Computed values

transition-state theory on r2SCAN+rVV10 gives the reaction BuNH2 → C4H10N* + H* (by N-H scission; BuNH2 = butylamine) on clean (0001) facet of Ru (1.01 nm² cell, gas at 10 Pa) (remark: this method missed its lab check on sticking probabilities; with estimated vibrations) a log10 of the prefactor of the reaction from the adsorbed state in s⁻¹ (250 °C) of 12.8 and a log10 of the rate constant of the reaction from the adsorbed state in s⁻¹ (250 °C) of 2.0.

transition-state theory on r2SCAN+rVV10 gives the reaction O-[C8H11O2Si]* + MoO2Cl2 → O-MoOCl2(O[C8H11O2Si])* at a full inhibitor layer of trimethoxy(phenyl)silane (bound by SiPh(OMe)3 + H* → SiC8H11O2* + CH4O; 2.1 per nm²), less one molecule per cell, on amorphous SiO₂ with 4.1 OH/nm² (1.45 nm² cell, gas at 10 Pa) (remark: not checked against measurements; one patch of a glass that a learned potential made; the reference layer relaxed to a lower form; the slab has a lower form; with estimated vibrations) a log10 of the prefactor of the reaction from the adsorbed state in s⁻¹ (400 °C) of 13.2 and a log10 of the rate constant of the reaction from the adsorbed state in s⁻¹ (400 °C) of -0.5.